DFT results

ordered MgSi0.5Ge0.5As2 (I-4, tetragonal) by WC => wavenumber of the lowest-lying optical phonon at the Brillouin zone centre (negative if imaginary) 70.48 cm^-1